Computed values

Sc4AsTe3 (P63/mmc) by r²SCAN+rVV10 -> density 5.53 g/cm³, energy above competing phases 3 meV/atom, cohesive energy 4.89 eV/atom, states at Fermi level 0.55 per eV per atom
AgInSeTe (I2_12_12_1) by AMSET without the carriers' screening of phonons (r²SCAN's bands fitted to HSE06's, with spin-orbit coupling) -> mobility of electrons at 600 K by AMSET 369 cm²/(V s), Seebeck coefficient with 10¹⁹ electrons per cm³ at 600 K by AMSET -125 μV/K, mobility of electrons at 600 K by AMSET along the second-best axis 376 cm²/(V s), rate at which polar phonons scatter electrons in the pure crystal at 600 K 39.7 per ps, share of polar phonons in the pure crystal's scattering of electrons at 600 K 94 %, conductivity with 10¹⁹ electrons per cm³ at 600 K by AMSET 370 S/cm
BiGaPb (I4mm) by r²SCAN+rVV10, with independent particles -> film's extinction coefficient k at 193 nm 2.01, film's refractive index n at 193 nm 0.37, thickness for an optical density of 3 at 193 nm 60 nm
NiGa2O4 (Imma) by r²SCAN+U -> density 6.16 g/cm³, energy above competing phases 6 meV/atom